Simulation summary

rev-vdW-DF2 run on dissociation of adsorbed OSiO into adsorbed SiO and O on Ru(0001) (remark: this method missed its lab check) finished: activation barrier relative to the adsorbed reactant = 0.72 eV